With DFT-HSE06, we obtain for the point defect Ti_i in glassy ZrO2 (mean over sites) (remark: this method failed its lab check; a learned potential made the glass) an ε(+/0) − Ev of 4.52 eV and an Ec − ε(+/0) of 0.69 eV.